Calculated properties

When potassium tantalum phosphide (KTaP2) (space group I-42d) is calculated with DFT-HSE06, the computed band gap is 1.18 eV.